Simulation summary

Task: estimate the an independent-particle absorption spectrum (r²SCAN, shifted to HSE06's gap) result for AgInHfBr6 (R3) (gap: HSE06, wavelength: 589, thickness: 500).
Answer: Abbe number 8.4

Q: What does an independent-particle absorption spectrum (r²SCAN, shifted to G0W0's gap) give for AlTiO3I (R-3, No. 148)?
A: The Abbe number is 21.0, the spread of the onset of absorption between polarisations is 0.01 eV, the limiting solar efficiency of a film 500 nm thick is 1.4 %, the absorption coefficient at 315 nm is 7.89 per μm, the birefringence at 315 nm is 0.164 and the refractive index at 315 nm is 1.87.

Q: What does an independent-particle absorption spectrum (r²SCAN, shifted to G0W0's gap) give for RbTiIO6 (P312, No. 149)?
A: The Abbe number is 36.2, the spread of the onset of absorption between polarisations is 0.16 eV, the limiting solar efficiency of a film 500 nm thick is 0.0 %, the absorption coefficient at 315 nm is 0.00 per μm, the birefringence at 315 nm is 0.178 and the refractive index at 315 nm is 1.92.

Q: What does an independent-particle absorption spectrum (r²SCAN, shifted to G0W0's gap) give for CrVO4-type InPO4?
A: The Abbe number is 81.1, the spread of the onset of absorption between polarisations is 0.60 eV, the limiting solar efficiency of a film 500 nm thick is 0.0 %, the absorption coefficient at 315 nm is 0.00 per μm, the birefringence at 315 nm is 0.047 and the refractive index at 315 nm is 1.71.
In experiments on it, the refractive index is 1.623 (orthorhombic, greatest principal value).